When CdHg5S6 (Pm) (-0.75% biaxial strain in the (001) plane) is calculated with Stillinger-Weber (force field), the energy relative to the unstrained cell is 1.037 meV/atom and the mean in-plane stress, positive in tension is -0.895 GPa.

When the indium gallium aluminum nitride InGaAl4N6 (Cm, No. 8) (uniaxial strain ε = -1.5% along [010]) is calculated with SevenNet-l3i5 (machine-learned potential), the energy relative to the unstrained cell is 2.141 meV/atom and the uniaxial stress, positive in tension is -3.963 GPa.

When MgCdC2S6 (R-3, No. 148) ((0001) biaxial strain, ε_∥ = +1%, ε_⊥ = 0) is calculated with PET-MAD-S 1.6 (machine-learned potential), the energy relative to the unstrained cell is 1.735 meV/atom and the mean in-plane stress, positive in tension is 1.411 GPa.

We ran rigid-ion Morse (force field) on the magnesium zinc oxide MgZn3O4 (P-4m2, No. 115) (+4.5% strain along [110], no Poisson relaxation) and found that its energy relative to the unstrained cell is 11.65 meV/atom and its uniaxial stress, positive in tension is 6.928 GPa.

We ran DFT (PBE) on the gallium aluminum antimonide GaAl3Sb4 (R3m, No. 160) (-0.75% (0001) biaxial strain) and found that its energy relative to the unstrained cell is 1.207 meV/atom and its mean in-plane stress, positive in tension is -0.839 GPa.

When A-type praseodymium(III) oxide (P-3m1, No. 164) (-4.5% strain along [1-100], no Poisson relaxation) is calculated with SevenNet-l3i5 (machine-learned potential), the energy relative to the unstrained cell is 22.42 meV/atom and the uniaxial stress, positive in tension is -10.18 GPa.

When Ge2Si3C5 (P3m1, No. 156) ((0001) biaxial strain, ε_∥ = +3%, ε_⊥ = 0) is calculated with DFT (PBEsol), the energy relative to the unstrained cell is 32.09 meV/atom and the mean in-plane stress, positive in tension is 14.65 GPa.

We ran DFT (PBE) on SnZnCSe (I212121, No. 24) (uniaxial strain ε = +1.5% along [010]) and found that its energy relative to the unstrained cell is 0.892 meV/atom and its uniaxial stress, positive in tension is 1.035 GPa.

When titanium dioxide-II (Pbcn, No. 60) (uniaxial strain ε = +0.5% along [001]) is calculated with GFN1-xTB (tight binding), the energy relative to the unstrained cell is 0.164 meV/atom and the uniaxial stress, positive in tension is 1.131 GPa.

We ran PET-OMAD-S (machine-learned potential) on gallium phosphide (R-3m, No. 166) (-1% (11-20) biaxial strain) and found that its energy relative to the unstrained cell is 1.913 meV/atom and its mean in-plane stress, positive in tension is -1.552 GPa.

We ran PET-OMAD-S (machine-learned potential) on the tungsten molybdenum carbide WMo3C4 (P63/mmc, No. 194) (+2.4% (0001) biaxial strain) and found that its energy relative to the unstrained cell is 22.74 meV/atom and its mean in-plane stress, positive in tension is 14.20 GPa.

When Ba3Au2 intermetallic (R-3, No. 148) (+1% (0001) biaxial strain) is calculated with CHGNet 0.3.0 (machine-learned potential), the energy relative to the unstrained cell is 0.624 meV/atom and the mean in-plane stress, positive in tension is 0.266 GPa.

When zinc-blende aluminum phosphide (+0.8% (111) biaxial strain) is calculated with MACE-MPA-0 (machine-learned potential), the energy relative to the unstrained cell is 1.653 meV/atom and the mean in-plane stress, positive in tension is 1.584 GPa.

We ran PET-OMAD-S (machine-learned potential) on Mn5Si3-type Y5Si3 (uniaxial strain ε = -0.5% along [0001]) and found that its energy relative to the unstrained cell is 0.180 meV/atom and its uniaxial stress, positive in tension is -0.472 GPa.

When VWN2 (Pmn21) (+4.5% biaxial strain in the (001) plane, other dimensions held) is calculated with PET-OMat-S (machine-learned potential), the energy relative to the unstrained cell is 60.37 meV/atom and the mean in-plane stress, positive in tension is 17.10 GPa.

We ran SevenNet-l3i5 (machine-learned potential) on Al4HfZrC5 (R3m) (-3% biaxial strain in the (11-20) plane) and found that its energy relative to the unstrained cell is 26.58 meV/atom and its mean in-plane stress, positive in tension is -12.04 GPa.

When Ca2AgSn intermetallic (Amm2, No. 38) (-1.2% (100) biaxial strain) is calculated with revPBE, the energy relative to the unstrained cell is 1.676 meV/atom and the mean in-plane stress, positive in tension is -0.807 GPa.

When Ga5P2As2Sb (R3m, No. 160) (+1.5% (0001) biaxial strain) is calculated with DFT (PBE), the energy relative to the unstrained cell is 4.253 meV/atom and the mean in-plane stress, positive in tension is 1.989 GPa.

When PbSn4Se5 (I4/mmm) (+0.8% biaxial strain in the (001) plane) is calculated with optB88-vdW, the energy relative to the unstrained cell is 1.451 meV/atom and the mean in-plane stress, positive in tension is 0.983 GPa.

We ran MACE-MPA-0 (machine-learned potential) on RuPdSi4 (R-3m) (+1% biaxial strain in the (0001) plane) (remark: doubtful: it relaxed to a cell whose proportions differ from the given one's by over 8%) and found that its energy relative to the unstrained cell is 1.508 meV/atom and its mean in-plane stress, positive in tension is 1.648 GPa.

We ran PBE+D3(BJ) on GaIn3Te2Se2 (P3m1, No. 156) ((0001) biaxial strain, ε_∥ = +1.6%, ε_⊥ = 0) and found that its energy relative to the unstrained cell is 3.361 meV/atom and its mean in-plane stress, positive in tension is 1.140 GPa.

When α-Zr (P63/mmc) (+1.12% shear strain between [0001] and [1-100]) is calculated with EAM (force field), the energy relative to the unstrained cell is 0.442 meV/atom and the shear stress is 0.539 GPa.

We ran DFT (PBEsol) on La2ScAlO6 (R-3) (-2% biaxial strain in the (0001) plane) and found that its energy relative to the unstrained cell is 11.86 meV/atom and its mean in-plane stress, positive in tension is -7.810 GPa.

When cubic perovskite LAO (+3% strain along [110], no Poisson relaxation) is calculated with DFT (PBEsol), the energy relative to the unstrained cell is 11.04 meV/atom and the uniaxial stress, positive in tension is 11.03 GPa.